{"formula": "rhombohedral La-Th compound La4Th", "sg": "R-3m, No. 166", "xc": "DFT-PBEsol", "logarithmic mean energy of the phonons that couple [meV]": 6.7, "London penetration depth without defects [nm]": 69, "coherence length without defects [nm]": 14, "spread of the superconducting gap over the Fermi surface [%]": 21, "product of λ and the phonons' mean square energy [meV²]": 99}
{"formula": "Zr5Pb3Se", "sg": "P63/mcm", "xc": "DFT (r2SCAN)", "logarithmic mean energy of the phonons that couple [meV]": 13.6, "product of λ and the phonons' mean square energy in r2SCAN [meV²]": 60}